According to r²SCAN, an O atom (bonded to 3 In and 1 Ga; 2.61 Å from the defect) at an O vacancy holding one H (charge -1; as H on metal; the missing O was bonded to 2 In and 1 Ga; nearest metals Ga at 1.6 Å, In at 1.7 Å, In at 2.4 Å, Zn at 3.3 Å and Zn at 3.7 Å) in a-InGaZnO (In:Ga:Zn = 5:1:6) (remark: not checked against measurements; a learned potential made the glass; it may ionize in a larger cell; metals trap two of the electrons, and in HSE06 such forms are almost never as stable as charge +1; without the cell's charged background, about 0.2 eV higher per unit of positive charge; with the core hole its sign may differ) has an O 1s XPS binding energy shift (initial-state approximation) referenced to the mean of all O sites in the defect-free film of -0.34 eV and an O 1s binding energy shift in the initial-state approximation, relative to the same atom without the defect of -0.03 eV.
At the r2SCAN on r2SCAN+rVV10 geometries level, a slab model of the orthorhombic Pca21 Hf0.5Zr0.5O2 (111) surface (free-standing, 6 cation layers) (polar axis c, Hf and Zr in alternate planes, with 1 × (OH⁻ added on the positive face and H⁺ added on the negative face), doped with 2 N for O and 1 O vacancy per 45 Å² cell, dopants in the outermost cation layer at the polarization's negative face) (remark: the same calculation in r2SCAN+rVV10 missed its lab check; includes a lasting rearrangement of the host) shows a dopant E_seg vs. mid-film position (favorable if negative) of -0.767 eV per N.